First-principles data

1. ZrYSi2 in Pmn2_1: r2SCAN meta-GGA magnetic moment 0.00 Bohr magnetons per atom
2. lutetium oxyfluoride in R-3m: r2SCAN meta-GGA magnetic moment 0.00 Bohr magnetons per atom
3. TiPbO4 in P2_1/c: r2SCAN meta-GGA magnetic moment 0.00 Bohr magnetons per atom
4. Ba2P2O7 in C2/c: r2SCAN meta-GGA magnetic moment 0.00 Bohr magnetons per atom
5. IrSr2I2 in P-3m1: rev-vdW-DF2 (remark: the magnetic order is undecided) magnetic moment 0.20 Bohr magnetons per atom
6. Ru2BaB2 in I4/mmm: r2SCAN meta-GGA magnetic moment 0.00 Bohr magnetons per atom
7. KAs4O6Br in P6/mmm: vdW-DF3-opt2 magnetic moment 0.00 Bohr magnetons per atom
8. LaB2N3 in P6_3/mcm: r²SCAN+rVV10 magnetic moment 0.00 Bohr magnetons per atom
9. BeNi2Ge2 in P-3m1: r2SCAN meta-GGA magnetic moment 0.00 Bohr magnetons per atom
10. CuXeI in P2_1/c: r²SCAN+D4 magnetic moment 0.00 Bohr magnetons per atom
11. HoScCF2 in P3m1: r2SCAN meta-GGA (remark: 4f moments left out) magnetic moment 0.00 Bohr magnetons per atom
12. Be2ZnO3 in Cc: r2SCAN meta-GGA magnetic moment 0.00 Bohr magnetons per atom
13. AlHO in I4/mmm: r2SCAN meta-GGA magnetic moment 0.00 Bohr magnetons per atom
14. sodium orthothioborate in C2/c: r2SCAN meta-GGA magnetic moment 0.00 Bohr magnetons per atom
15. Ga3Re4Si5 in P4mm: r2SCAN meta-GGA magnetic moment 0.00 Bohr magnetons per atom
16. InLi3K2O4 in Ibam: r2SCAN meta-GGA magnetic moment 0.00 Bohr magnetons per atom